Computed values

DFT-r2SCAN predicts that an O atom (bonded to 1 In and 2 Ga; 2.76 Å from the defect) at an O vacancy holding one H (charge -1; as H on metal; the missing O was bonded to 2 In and 1 Ga; nearest metals Ga at 1.6 Å, In at 2.3 Å, Ga at 3.3 Å, In at 3.6 Å and In at 3.7 Å) in amorphous InGaZnO4 of low density (4.75 g/cm³) (remark: such values missed their lab check; a learned potential made the glass; metals trap two of the electrons, and in HSE06 such forms are almost never as stable as charge +1) has a ¹⁷O quadrupole coupling constant (C_Q) of 5.37 MHz and a quadrupole asymmetry parameter η of 0.37.